Within r²SCAN + spin-orbit coupling + Boltzmann transport with a constant mean free path, Ge1 Li2 Zn1 [P63/mmc, hexagonal] (r2SCAN lattice parameters and atomic positions) (remark: the same calculation in r2SCAN missed its lab check; so anisotropic that a polycrystal's value can lie far from the mean) is found to have a normal Hall coefficient at 295 K (low field along a, negative for n-type conduction) of -26.0 ×10⁻¹⁰ m³/C, an ordinary weak-field Hall coefficient at 295 K with the field along the c axis (negative for electron-like carriers) of 30.8 ×10⁻¹⁰ m³/C and an orientation-averaged normal Hall coefficient at 295 K (low field, negative for n-type conduction) of -7.06 ×10⁻¹⁰ m³/C. a Ge dangling bond backed by two Si and one Ge near the interface of SiO2 on relaxed Si0.25Ge0.75(001) (0.9 Å into the Si0.25Ge0.75 from interface 1, total charge 0, reaction: Ge• + H2 → Ge-H + H) was studied in hybrid DFT (HSE06) (remark: one path at one site in one model; the released atom ends up bonded, not free; this method missed its lab check), where its E_a (forward) equals 0.75 eV.